Calculations on Ag1 Br1 F4 Na4 (Cm) with DFT-r2SCAN (remark: doubtful) yield a hole effective mass mh* harmonically averaged over directions of 2.393 m0. With r²SCAN+D3(BJ), we obtain for Al4 As1 Bi1 Sb2 (R3m) a hole effective mass mh* harmonically averaged over directions of 0.158 m0. With DFT-r2SCAN, we obtain for Br1 Cl5 Cs2 Sn2 (Cm) a hole effective mass mh* harmonically averaged over directions of 0.862 m0. Calculations on RbMgAsBr3Cl3 (P1) with BEEF-vdW (remark: doubtful) yield a hole effective mass mh* harmonically averaged over directions of 5.260 m0. Calculations on Cd3 Ga3 S1 Sb3 Se2 (Cm) with HISS yield a hole effective mass mh* harmonically averaged over directions of 0.156 m0 and a highest zone-center phonon frequency of the computed cell of 308.9 cm⁻¹. Calculations on ZrSn2S5Se (Cm) with DFT-r2SCAN (remark: doubtful) yield a hole effective mass mh* harmonically averaged over directions of 0.415 m0. Calculations on Al1 Ga1 O1 S3 Zn1 (P1) with DFT-r2SCAN yield a hole effective mass mh* harmonically averaged over directions of 1.113 m0, a highest zone-center phonon frequency of the computed cell of 702.9 cm⁻¹ and a ZnGaAlS4–ZnGaAlO4 mixing energy (I-4 endmembers as reference) of 44.05 meV/atom. With DFT-PBEsol, we obtain for Ca2AuO2Br (R-3m) (remark: doubtful) a hole effective mass mh* harmonically averaged over directions of 6.791 m0. Calculations on BeMg4Se5 (I-4) with PBEsol+D3(BJ) yield a hole effective mass mh* harmonically averaged over directions of 0.436 m0. Calculations on H2 I1 Rb1 (Pmmn) with r²SCAN+D3(BJ) (remark: doubtful) yield a hole effective mass mh* harmonically averaged over directions of 1.835 m0. With DFT-r2SCAN, we obtain for Be1 Mg1 O4 Zn2 (I-42m) a hole effective mass mh* harmonically averaged over directions of 0.927 m0. With DFT-PBEsol, we obtain for Al1 Ir1 Li1 Ta1 (F-43m) a hole effective mass mh* harmonically averaged over directions of 0.272 m0, an isotropic shear modulus μ (Hill approximation) of 106.5 GPa, a VRH Young's modulus of 269.5 GPa, an elastic constant C11 of 280.7 GPa and an elastic constant C12 of 147.2 GPa. Calculations on Al1 C1 Lu1 O1 (R-3m) with DFT-PBEsol yield a hole effective mass mh* harmonically averaged over directions of 0.397 m0, an isotropic shear modulus μ (Hill approximation) of 115.9 GPa, a VRH Young's modulus of 283.6 GPa, an elastic constant C11 of 334.5 GPa and an elastic constant C12 of 76.92 GPa. With DFT-r2SCAN, we obtain for Rb2MnI4 (I4/mmm) a hole effective mass mh* harmonically averaged over directions of 1.199 m0, a highest zone-center phonon frequency of the computed cell of 150.4 cm⁻¹ and a maximum spin magnetic moment on a single atom of 4.577 Bohr magnetons. With PBEsol+U, we obtain for Cs3 O2 P1 S2 (Imm2) a hole effective mass mh* harmonically averaged over directions of 1.387 m0. With HSE06+D3(BJ), we obtain for Ga2 S1 Te4 (C2/m) a hole effective mass mh* harmonically averaged over directions of 0.207 m0, an isotropic shear modulus μ (Hill approximation) of 19.95 GPa, a VRH Young's modulus of 48.72 GPa, a highest zone-center phonon frequency of the computed cell of 268.4 cm⁻¹ and a VRH Poisson's ratio of 0.221. With DFT-r2SCAN, we obtain for Ge1 Mg1 Rb2 Te4 (I-42m) a hole effective mass mh* harmonically averaged over directions of 0.745 m0. Calculations on LiAlSe2 (lithium aluminum selenide) (R-3m) with BEEF-vdW yield a hole effective mass mh* harmonically averaged over directions of 0.523 m0, an isotropic shear modulus μ (Hill approximation) of 36.46 GPa, a VRH Young's modulus of 88.43 GPa, an elastic constant C11 of 126.9 GPa and an elastic constant C12 of 31.42 GPa. Calculations on LaClBrI (R3m) with r²SCAN+D3(BJ) yield a hole effective mass mh* harmonically averaged over directions of 0.796 m0. Calculations on As1 B1 In1 N1 (Amm2) with r²SCAN+D3(BJ) yield a hole effective mass mh* harmonically averaged over directions of 0.252 m0. With DFT-r2SCAN, we obtain for Ga3 In2 N7 Sc2 (R3m) a hole effective mass mh* harmonically averaged over directions of 0.610 m0. With DFT (LDA), we obtain for Pb2CdS3 (P-3m1) a hole effective mass mh* harmonically averaged over directions of 0.411 m0, an isotropic shear modulus μ (Hill approximation) of 30.50 GPa, a VRH Young's modulus of 80.26 GPa, an elastic constant C11 of 110.8 GPa and an elastic constant C12 of 52.86 GPa. Calculations on In1 Ir1 Mg1 Zr1 (F-43m) with TM yield a hole effective mass mh* harmonically averaged over directions of 0.578 m0. With DFT (LDA), we obtain for Ge1 K1 P1 (R3m) a hole effective mass mh* harmonically averaged over directions of 0.260 m0, an isotropic shear modulus μ (Hill approximation) of 29.10 GPa, a VRH Young's modulus of 71.08 GPa, an elastic constant C11 of 92.13 GPa and an elastic constant C12 of 23.18 GPa. Calculations on Lu1 O6 Sc3 (R-3) with HLE17 (remark: doubtful) yield a hole effective mass mh* harmonically averaged over directions of 2.721 m0. Calculations on As1 Sb1 Sc2 Se6 (Pm) with DFT (LDA) yield a hole effective mass mh* harmonically averaged over directions of 0.422 m0. Calculations on Ca1 In1 P1 (P3m1) with DFT-PBEsol yield a hole effective mass mh* harmonically averaged over directions of 0.259 m0, an isotropic shear modulus μ (Hill approximation) of 27.73 GPa, a VRH Young's modulus of 69.08 GPa, an elastic constant C11 of 94.89 GPa and an elastic constant C12 of 27.63 GPa. Calculations on Au1 Br2 K1 (P6_3/mmc) with MS0 (remark: doubtful) yield a hole effective mass mh* harmonically averaged over directions of 1.974 m0. With optPBE-vdW, we obtain for Ag1 Al1 Te4 Zn2 (I-42m) a hole effective mass mh* harmonically averaged over directions of 0.203 m0, an isotropic shear modulus μ (Hill approximation) of 18.20 GPa, a VRH Young's modulus of 47.68 GPa, an elastic constant C11 of 57.59 GPa and an elastic constant C12 of 33.31 GPa. With SG4, we obtain for Cl6 Po1 Rb2 (I4/m) (remark: doubtful) a hole effective mass mh* harmonically averaged over directions of 3.807 m0. Calculations on Bi1 I2 P1 S2 (Pm) with N12 (remark: doubtful) yield a hole effective mass mh* harmonically averaged over directions of 0.983 m0. With DFT (LDA), we obtain for Li2 Si1 Te3 (Cc) a hole effective mass mh* harmonically averaged over directions of 0.448 m0.